With band alignment in G0W0 (on r2SCAN's bands), we obtain for a (0001)-oriented Na$_{3}$LuY$_{2}$(P$_{2}$S$_{6}$)$_{3}$ surface (P1) an ionisation energy by G0W0 of 8.07 eV and an electron affinity by G0W0 at the most stable face of 3.81 eV.
Calculations on Y$_{20}$Hf$_{9}$N$_{32}$ (R32) with DFT-HSE06 yield a formation energy of -1.7 eV/atom.
With HSEsol, we obtain for Ag$_{8}$Mg$_{3}$PdSi$_{4}$Se$_{16}$ (P$\bar{4}$m2) (ISPIN = 1) a density of 5.19 g/cm³.
With DFT-r2SCAN, we obtain for Ti$_{3}$TeS$_{4}$ (R$\bar{3}$m) a formation energy of -1.4 eV/atom.
Calculations on BaCd$_{4}$Al$_{12}$TeSe$_{8}$S$_{12}$ (Fmm2) with DFT-r2SCAN yield a net magnetic moment of 0.0 μB/atom.
Calculations on ordered GeSe$_{0.75}$S$_{0.25}$ (P$\bar{1}$) with r2SCAN+rVV10 yield a net magnetic moment of 0.0 μB/atom.
With DFT-r2SCAN, we obtain for HfZrBeGe3Se (P4/nmm) a mean surface energy of the equilibrium shape of 0.63 J/m², a share of the equilibrium shape on its main form of face of 65 %, a flatness of the equilibrium shape of 3.98, an elongation of the equilibrium shape of 1, a sphericity of the equilibrium shape of 0.69 and a formation energy of a 5 nm particle of -0.593 eV per atom.
Calculations on Ca$_{3}$ZnFe$_{12}$Ti$_{16}$O$_{48}$ (Cm) with r2SCAN+U yield a computed band gap of 1.4 eV.
Calculations on YGeTe$_{3}$ (P$\bar{3}$1c) with DFT-r2SCAN yield a density of 5.12 g/cm³, an energy above competing phases of -15 meV/atom and a cohesive energy of 3.85 eV/atom.
With DFT-r2SCAN, we obtain for ScTi$_{3}$Sn$_{7}$SbO$_{16}$ (P2/m) a bulk modulus of 65 GPa.
With DFT-r2SCAN, we obtain for cubic MoC (Fm-3m) a density of 8.65 g/cm³, an energy above competing phases of 319 meV/atom, a cohesive energy of 6.46 eV/atom and a states at Fermi level of 0.58 per eV per atom. In experiments on it, the density is 9.15 g/cm³ (fcc).
With DFT-r2SCAN, we obtain for MgTiO3 (P21/c) a density of 4.02 g/cm³, an energy above competing phases of 69 meV/atom and a cohesive energy of 6.16 eV/atom. Measurements on MgTiO3 (R-3) find a density of 4 g/cm³.
With r2SCAN0, we obtain for PtSi$_{15}$O$_{32}$ (C2/m) a density of 4.96 g/cm³ and an energy above competing phases of 217 meV/atom.
Calculations on Cr$_{2}$Ta$_{2}$S$_{7}$ (P3) with DFT-r2SCAN yield a shear modulus of 42 GPa and a Young's modulus of 102 GPa.
Calculations on RbZn$_{3}$RhSe$_{5}$ (R3m) with DFT-HSE06 yield a net magnetic moment of 0.0 μB/atom.
Calculations on Li2Ti4N5 (P-3m1) with DFT-r2SCAN yield a volume of 11 Å³/atom.
Calculations on Y$_{3}$OsC (Cmcm) with DFT-PBEsol yield a formation energy of -0.2 eV/atom.
Calculations on Fe2P-type Pt$_{2}$Ge (compare: structure) with PBEsol against the same structure relaxed again yield an energy in PBEsol above the lower structure in its try's report of 27 meV per atom.
With DFT-r2SCAN, we obtain for a (10$\bar{1}$0)-oriented FeNi$_{5}$Ge$_{3}$ surface (P6$_{3}$/mcm) a work function of 4.8 eV.
Calculations on CuGa4As3S2 (I-4m2) with DFT-HSE06 yield a computed band gap of 1.2 eV.
Calculations on Ba$_{2}$Zn$_{7}$(AsO$_{4}$)$_{6}$ (P$\bar{3}$) with DFT-r2SCAN yield a density of 4.56 g/cm³, an energy above competing phases of 70 meV/atom and a cohesive energy of 4.26 eV/atom.
With DFT-HSE06, we obtain for Ba$_{4}$In$_{2}$Te$_{2}$S$_{5}$ (P4/mbm) a computed least direct gap of 2.94 eV and a computed band gap with spin-orbit coupling of 2.75 eV.
With DFT-r2SCAN, we obtain for a (203)-oriented NaCaPd$_{8}$Al$_{2}$ surface (P4/nmm) a surface energy of 1.2 J/m2.
Calculations on the (110) surface of Na12Nb4O15(O2) (Cm) with DFT-r2SCAN yield a surface energy of 0.7 J/m2.